First-principles data

PBEsol run on rhombohedral TaNbCN (112̄0) surface in R3̄m, #166, 6.3 Å thick layer finished: DOS within ~0.2 eV of EF = 0.557 states/eV per atom
LDA run on rhombohedral YAgF₄ in R3̄m, #166, Pb on the Y site, 1 in every 4 substituted (remark: doubtful: it includes the strain energy of another functional's geometry) finished: substitutional energy = 7.64 eV
LDA run on epsilon-TiH₂, O on the H site, 12.5% O doping finished: DOS within ~0.4 eV of EF = 0.326 states/eV per atom
PBEsol run on tetragonal HfGeO₄ (001) surface in I4₁/a, #88, 10.6 Å thick layer finished: electron affinity = 4.20 eV
PBE run on monoclinic Na₃HF₂ (100) surface in C2/m, #12, 10.0 Å thick layer finished: specific surface energy = 0.52 J m⁻²
r2SCAN run on tetragonal Ge₃Sn in P4̄m2, #115 finished: lattice parameter along the a axis = 4.169 Å, unit-cell edge length c = 5.927 Å
PBEsol run on Sr2NF, (11-20) film, about 8 Å thick ({110} on the underlying cubic axes), with H for the outermost F finished: ionization potential = 2.43 eV
PET-MAD-S 1.6 (machine-learned potential) run on monoclinic Ag₂CuSn (010) surface in P2₁/m, #11, 9.1 Å thick layer finished: specific surface energy = 0.80 J m⁻²
HSE06 run on orthorhombic K₂MnTe₂ in Ibam, #72 finished: total magnetic moment per atom = 1.00 μ_B/atom
PBE run on hexagonal HfWN₂ in P6̄m2, #187 finished: lattice parameter along the a axis = 2.946 Å, unit-cell edge length c = 5.914 Å, crystallographic density Dx = 14.58 g/cc, average nearest-neighbor distance = 2.209 Å, shortest interatomic distance = 2.162 Å
PBE run on monoclinic CuP₂ (001) surface in P2₁/c, #14, 10.5 Å thick layer finished: specific surface energy = 1.13 J m⁻²
PET-MAD-S 1.6+D3(BJ) (machine-learned potential) run on rhombohedral YAlN₂ in R3̄m, #166 finished: ΔHf = -1.59 eV/atom
r2SCAN run on ScAlO3 in R3c (remark: doubtful: it includes the strain energy of another functional's geometry) finished: ΔHf = -3.57 eV/atom
PET-OMat-S (machine-learned potential) run on rhombohedral Zr₃N₂ (0001) surface in R3̄c, #167, 7.9 Å thick layer finished: specific surface energy = 2.18 J m⁻²
rev-vdW-DF2 run on Sc2Ge2Te5 in P-3m1, neutral Sc vacancy, 36-atom cell finished: average nearest-neighbor outward relaxation at the defect site = 0.004 Å, maximum atomic displacement in the host lattice = 0.408 Å
LDA run on NbSiC2 in P63mc finished: elastic tensor component C33 = 350.0 GPa, elastic tensor component C44 = 64.08 GPa, Poisson's ratio (Hill) = 0.304, longitudinal wave speed cL in a polycrystal = 8.199 km/s, transverse wave speed cT in a polycrystalline solid = 4.348 km/s, Debye temperature from elastic wave velocities = 632.9 K